First-principles data

compound, symmetry, system, method, remark, result
Pd3SnO8, P21/c, -, r2SCANh, -, computed Eg (direct) 1.23 eV; mass density 7.30 g/cm3; energy relative to competing phases 49 meV atom⁻¹
tetragonal Na2Ag4PbBr4Cl4, I4/mmm, -, r2SCAN+rVV10, -, magnetization M 0.00 μB per atom
Sr2Ti2O5, P4/mmm, -, r2SCAN, -, mass density 4.90 g/cm3; energy relative to competing phases 33 meV atom⁻¹; E_coh per atom 6.22 eV atom⁻¹; electronic density of states at the Fermi level N(EF) 0.27 per eV per atom
YInO2, R3m, -, r2SCAN, -, volume per atom 18.1 Å3/atom
rhombohedral MgZr(BO3)2, R-3, -, r2SCAN, -, modulus of rigidity (G) 82 GPa; E-modulus 209 GPa
rhombohedral Li2HfMoO6, R3, "gap: HSE06, wavelength: 248, period: 100, width: 30, height: 150", an index that was given by hand, with an index that was given by hand, extinction ratio of the wire-grid polariser at a wavelength of 248 nm 61.0 dB; WGP transmittance at 248 nm 41 %; 248 nm refractive index (RI) of the film 2.77; Im(ñ) of the film at 248 nm 1.57
MnCoZn2, Immm, (010) surface, r2SCAN, -, work function 4.57 eV
orthorhombic ZnAl2GeN4, Pmn21, -, r2SCAN, -, magnetization M 0.00 μB per atom
cubic MgHf3N4, Pm-3m, -, G₀W₀@r2SCAN, -, G0W0 quasiparticle lifetime of electrons 2 eV above the Fermi level 9.2 fs; inelastic mean free path (IMFP) of 2 eV electrons from G₀W₀ 7.1 nm; inelastic mean free path (IMFP) of 5 eV electrons from G₀W₀ 1.5 nm; G0W0 quasiparticle lifetime of holes 2 eV below the Fermi level 6.0 fs; inelastic mean free path (IMFP) of 2 eV holes from G₀W₀ 4.9 nm
Li2Ti2O3, R-3m, -, r2SCAN, -, bulk modulus 158 GPa
MgNi3O4, Pm-3m, -, r2SCAN, -, mass density 6.06 g/cm3; energy relative to competing phases -11 meV atom⁻¹; E_coh per atom 5.01 eV atom⁻¹
Bi2Rh2O7, Fd-3m, "gap: HSE06, wavelength: 248, period: 100, width: 30, height: 150", "r2SCAN, with independent particles", -, 248 nm refractive index (RI) of the film 2.86; Im(ñ) of the film at 248 nm 1.88
hexagonal Hf2NbHgB4, P-6m2, spin-orbit: if heavy, "the bands' velocities (r2SCAN, with PBEsol's spin-orbit correction)", -, "plasma frequency ωp (r²SCAN, with any spin-orbit correction) 4.31 eV"
(116) tetragonal ordered CdTe0.5S0.5 surface, P-4m2, -, r2SCAN, -, surface formation energy 0.32 J m⁻²
monoclinic TiGeWO6, Cc, -, r2SCANh, -, computed Eg (direct) 1.85 eV; mass density 5.94 g/cm3
MgSiTe3, R-3, -, r2SCAN+rVV10, -, enthalpy of formation -0.37 eV atom⁻¹